interstitial O near the interface of amorphous HfO2 on amorphous In2O3 (1.1 Å into the amorphous In2O3 from interface 2, bonded to 2 In + 1 O at charge +2, bonded to 1 Hf + 3 In at charge -2) was studied in r²SCAN (remark: one site in one model; a metastable level in HSE06; the glass itself may hold the carrier; includes a wider rearrangement of the stack; the defect moves or rebonds away from this site; not converged with the cell's size; its depth differs with its charge; the same calculation in HSE06 missed its lab check), where its (+1/0) charge transition level above the VBM of amorphous In2O3 equals 0.19 eV.